First-principles data

c-In₂O₃, Si–vacancy complex (SiIn–VO), charge +3, on the In site with 6 O at 2.13 to 2.23 Å, atom: In with 5 O at 2.10 to 2.25 Å, 2.3 Å from the defect | r2SCAN | Bader charge of In (ground state): 1.87 e | change in the Bader charge of In (from the perfect crystal): -0.07 e